Computed values

Compound; System; Method; Remark; Result
hydroxylated α-cristobalite SiO2(101) with 4.9 single silanols per nm²; "reaction Hf-O-H* + TiCl4 → Hf-O-TiCl3* + HCl (next cycle's ligand exchange; following O-H* + HfCl4 → O-HfCl3* + HCl and then O-HfCl3* + H2O → O-HfCl2(OH)* + HCl and then O-HfCl2(OH)* + H2O → O-HfCl(OH)2* + HCl and then O-HfCl(OH)2* + H2O → O-Hf(OH)3* + HCl; the grafted Hf is bonded to one O and one OH of the surface), 1.63 nm² surface cell"; HSE06-D3(BJ)//r²SCAN+rVV10; "r2SCAN+rVV10 missed its lab check on barriers; a lower path may exist; other bonds change too"; "E_a (relative to the path's starting point) 1.16 eV; ΔE_TS with reactants at infinite separation as reference -0.30 eV; activation energy of the reverse reaction starting from the adsorbed products 0.23 eV; overall kinetic barrier for reaction and desorption (largest cumulative climb between any state and a later one) 1.19 eV"
Si(100)(2×1)-H, one H atop each dimer atom; etch step (*Si)2(*SiH)SiH + Br2(g) → (*Si)2SiHBr + *SiHBr (Br2 breaking the Si-Si dimer bond), 1.18 nm² surface cell; RPBE//r²SCAN+rVV10; "r2SCAN+rVV10 missed its lab check on barriers; a lower path may exist"; "activation energy E_a, referenced to the adsorbed state 0.42 eV; saddle-point energy relative to the separated reactants 0.50 eV; E_a,rev 2.24 eV; overall activation barrier (maximum energy increase from any state to a subsequent one) 0.50 eV"
Si0.5Ge0.5(100)-(2×1), with one H on each dimer atom; etch step (*Ge)(*GeH)(*Si)SiH + H2O(g) + H2O(g) → (*Ge)(*GeH)(*Si)Si(OH) + H2(g) + H2O(g) (H2O replacing H, with a second H2O as the proton's relay), at a site where one Si atom starts bonded to H at 1.49, Si at 2.36, Ge at 2.40, Ge at 2.45 Å, 1.22 nm² cell; r²SCAN+rVV10; "this method missed its lab check on barriers; one random arrangement of the alloy"; "activation energy E_a, referenced to the adsorbed state 1.10 eV; saddle-point energy relative to the separated reactants 0.43 eV; E_a,rev (from the adsorbed products) 1.52 eV; overall barrier height with desorption, max(E_j − E_i) for state j after state i 1.10 eV"